Simulation summary

r²SCAN predicts that a (100)-oriented BaIr2Sn2 surface in #139 (slab thickness = 6.7 Å) has an electronic DOS in a window of about ±0.2 eV centered on the Fermi energy of 0.509 states/eV per atom.
LDA gives the (001) surface of Cr in Pm-3n (10.7 Å film) an electronic DOS in a window of about ±0.2 eV centered on the Fermi energy of 1.175 states/eV per atom.
HISS predicts that a (10-11)-oriented Ta6Mo surface in #148 (slab thickness = 8.2 Å) has an electronic DOS in a window of about ±0.2 eV centered on the Fermi energy of 0.789 states/eV per atom.
rMS-RPBEl predicts that a (010)-oriented film of RuPdO4 (film thickness ca. 10 Å, Miller indices {110} referred to the underlying tetragonal lattice) has an electronic DOS in a window of about ±0.2 eV centered on the Fermi energy of 0.931 states/eV per atom.
PBEsol+SOC gives the (100) surface of UBiTe in P4/nmm (4.3 Å film) an electronic DOS in a window of about ±0.2 eV centered on the Fermi energy of 1.723 states/eV per atom, a largest local spin magnetic moment μ_spin of 2.225 Bohr magnetons and a maximum absolute m_orb over all atomic sites of 3.245 Bohr magnetons.
r²SCAN gives CaCu2Al in #166 an electronic DOS in a window of about ±0.2 eV centered on the Fermi energy of 0.398 states/eV per atom and an average v_F of 7.945 10⁵ m/s.
r²SCAN gives a (100)-oriented Np2Ni2In surface in #127 (slab thickness = 3.5 Å) (remark: not the ground state) an electronic DOS in a window of about ±0.2 eV centered on the Fermi energy of 0.690 states/eV per atom, a spin polarization near E_F of 24.70 % and a largest local spin magnetic moment μ_spin of 4.103 Bohr magnetons.
r²SCAN+SOC gives a (100)-oriented Mg6RhAg surface in #139 (slab thickness = 6.8 Å) (remark: doubtful) an electronic DOS in a window of about ±0.2 eV centered on the Fermi energy of 0.323 states/eV per atom.